Within r²SCAN, a pair made of Si replacing As and a Ga vacancy defect in ZB gallium monoarsenide (N↑ − N↓ equivalent to 0 μB at q = 0 and 1 μB at q = -1) (remark: it has rearranged away from the named sites; the same atoms are lower as another defect; one charge is never the lowest (negative U); one vibration describes it poorly; such barriers missed their lab check, and real ones can be far lower) is found to have a classical electron-capture energy barrier from the crossing of the configuration-coordinate curves, initial charge 0 of 0.00 eV.
an H-occupied O vacancy in amorphous In-Si oxide with In:Si = 5:1 (mean over 3 sites with 3 In around the site, Fermi level at the conduction band minimum, against ½O2 and ½H2) was studied in HSE (remark: a learned potential made the glass; not checked against measurements), where its E_form, charge state +1 equals 2.49 eV.